Simulation summary

trigonal CuBr₂ (copper(II) bromide) (P3̄m1)
functional: rev-vdW-DF2
remark: without LO-TO splitting
top optical phonon: 159 cm-1